DFT results

Crystal & Space group & Case & Method & Remark & Result \\
\hline
layered lithium nickel dioxide & R-3m & -1.5% equibiaxial strain in (0001) & DFT-PBEsol & - & magnetic moment 0.2 μB/atom \\
Zn$_{2}$SeTe & R3m & +1% strain applied along the [0001] axis & RPBE & without LO-TO splitting & highest zone-center phonon 188 cm-1 \\
Ba$_{4}$SrZr$_{5}$O$_{15}$ & Cmmm & - & r2SCAN0 & - & theoretical smallest direct gap 5.967 eV \\
scandium orthotantalate & P-4m2 & P = 3 GPa & DFT-PBEsol & - & volume 10 Å³/atom \\